First-principles data

transition-state theory on r²SCAN+rVV10 run on bare W(110) slab, reaction Hf(NO3)4 → HfN4O12* (with its ring open) at a full inhibitor layer of butanethiol (bound by BuSH → C4H9S* + ½ H2; 6.1 per nm²), less one molecule per cell,, surface cell area 1.48 nm², p = 10 Pa (remark: not checked against measurements; from a constrained structure, not a true saddle; the adsorbed precursor is ionized, so this holds only at about one per cell; the inhibitors move aside, over an unknown barrier; the reference layer relaxed to a lower form; the top is only an upper limit; the top may be a constrained point on the way into the layer; with estimated vibrations) finished: log10 of the prefactor of the reaction from the adsorbed state in s⁻¹ (250 °C) = 11.5
transition-state theory on r²SCAN+rVV10 run on bare Cu(111), reaction Ru(chd)(CO)3 → Ru(CO)3* + chd* (Ru(chd)(CO)3 = tricarbonyl(1,3-cyclohexadiene)ruthenium) at a full inhibitor layer of acetylacetone (enol) (bound by Hacac → C5H7O2* + ½ H2; 2.7 per nm²), less one molecule per cell,, 1.48 nm² cell, gas at 10 Pa (remark: not checked against measurements; a higher saddle may lie on the way; the inhibitors move aside, over an unknown barrier; with estimated vibrations) finished: log10 of the prefactor of the reaction from the adsorbed state in s⁻¹ (250 °C) = 13.1, log10 of the rate constant of the reaction from the adsorbed state in s⁻¹ (250 °C) = 8.0